When InGaTeS5 [P1] is calculated with HSE (remark: doubtful: it includes the strain energy of another functional's geometry), the energy of mixing from In2TeS5 and Ga2TeS5 in the P1 structure is -0.242 meV/atom.